First-principles data

CuAl3 [C2/m], Sn substituting for Al (next to 9 Al and 3 Cu), 1 in 27 by SCAN => density of states within about 0.4 eV of the Fermi level 0.344 states/eV per atom
YCo2Au2As2 [Pm, #6] by AM05 => density of states within about 0.4 eV of the Fermi level 0.751 states/eV per atom
WGeSi [Fmm2], neutral Ge vacancy (next to 2 Ge, 3 Si and 5 W), 27-atom cell by AM05 => density of states within about 0.4 eV of the Fermi level 0.356 states/eV per atom
ordered W0.5Mo0.5N [P3m1, #156], V_Mo[0] defect (site 2 of 2), 32-atom cell by optB88-vdW => density of states within about 0.4 eV of the Fermi level 0.372 states/eV per atom
TiNbGeSi3 [C222, #21] by DFT-PBEsol => density of states within about 0.4 eV of the Fermi level 0.291 states/eV per atom
Li4AgInSn2 [R-3m, #166] by TPSS => density of states within about 0.4 eV of the Fermi level 0.276 states/eV per atom
MoN [P6_3/mmc, #194], V_Mo[0] defect (site 2 of 2), 32-atom cell by DFT-r2SCAN => density of states within about 0.4 eV of the Fermi level 0.397 states/eV per atom
LaB5C [P4mm, #99], N_C defect, 1 in 4 by DFT (LDA) => density of states within about 0.4 eV of the Fermi level 0.248 states/eV per atom
ordered TaW0.5Mo0.5P2 [Amm2, #38] by r2SCAN+SOC => density of states within about 0.4 eV of the Fermi level 0.327 states/eV per atom
SrBaNb2O6 [P4/mmm] by DFT-PBEsol => density of states within about 0.4 eV of the Fermi level 0.233 states/eV per atom
Ga [Cmce, #64], under +2.4% of biaxial strain in the (100) plane by DFT-r2SCAN => density of states within about 0.4 eV of the Fermi level 0.220 states/eV per atom
Ba2TiNbO6 [P4/mmm, #123], Mg_Ti defect, 1 in 4 by DFT-PBE => density of states within about 0.4 eV of the Fermi level 0.129 states/eV per atom